Mg2CdSeS2 (space group Cmc21) | r²SCAN | bulk modulus B0: 56 GPa
Ruddlesden-Popper Ba2ZrO4 | r2SCAN+rVV10 | bulk modulus B0: 121 GPa
SrMg(CO3)2 (space group R-3c) | r²SCAN | bulk modulus B0: 90 GPa
SrSn2 (space group P-3m1) | r2SCAN+rVV10 | bulk modulus B0: 40 GPa
Ga4SnSb2Te (space group I-42m) | r²SCAN | bulk modulus B0: 48 GPa
Sr16MnV7O32 (space group C2/m) | r2SCAN+U | bulk modulus B0: 134 GPa
PKU-5 (Al4B6O15) | r²SCAN | bulk modulus B0: 113 GPa
NaGe3SbTe5 (space group Cm) | r2SCAN+rVV10 | bulk modulus B0: 31 GPa
Mn3Ga2Si3O12 (space group Ia-3d) | r2SCAN+U | bulk modulus B0: 172 GPa
MgNi27Si26 (space group Pm-3m) | r²SCAN | bulk modulus B0: 195 GPa
InGaTe3 (space group Cc) | r2SCAN+rVV10 | bulk modulus B0: 28 GPa
MgGa2SiAs4 (space group I-42m) | r²SCAN | bulk modulus B0: 69 GPa
Zn2Sn2As3N (space group C2) | r²SCAN | bulk modulus B0: 75 GPa
Li4Hf3S8 (space group R-3m) | r2SCAN+rVV10 | bulk modulus B0: 58 GPa
Ag2ZnSiSeS3 (space group Cm) | r²SCAN | bulk modulus B0: 65 GPa
La2InTe (space group Cmcm) | r2SCAN+rVV10 | bulk modulus B0: 56 GPa
Zn2OSe (space group I-42d) | r²SCAN | bulk modulus B0: 98 GPa
Ca2Ni12P7 (space group P-6) | r²SCAN | bulk modulus B0: 168 GPa
LaPd6As4 (space group P-6m2) | r²SCAN | bulk modulus B0: 133 GPa
Co16SnSi15 (space group Fm-3m) | r²SCAN | bulk modulus B0: 201 GPa
RbNi5As3 (space group Cmcm) | r²SCAN | bulk modulus B0: 112 GPa
Mn2Ga2S5 (space group P-3m1) | r2SCAN+U+rVV10 | bulk modulus B0: 47 GPa
Y8Ni8RuBi7 (space group F-43m) | r²SCAN | bulk modulus B0: 87 GPa
Sc6MgIr5 (space group Immm) | r²SCAN | bulk modulus B0: 151 GPa
ZrNb2B4 (space group Immm) | r²SCAN | bulk modulus B0: 262 GPa
NdMg5Ni (space group Cmcm) | GGA-PBEsol | bulk modulus B0: 49 GPa
YHf4N5 (space group I4/m) | r²SCAN | bulk modulus B0: 257 GPa
MgGa2GeN4 (space group Pmn21) | r2SCAN+rVV10 | bulk modulus B0: 183 GPa
Ba8Ca8Mo7SeF56 (space group P1) | r2SCAN+U | bulk modulus B0: 49 GPa
CaMnGeO4 (space group Pnma) | r2SCAN+U | bulk modulus B0: 104 GPa
Ga3AlSb4 (space group P-43m) | r²SCAN | bulk modulus B0: 54 GPa
2-manganese tetraphosphide | r2SCAN+rVV10 | bulk modulus B0: 148 GPa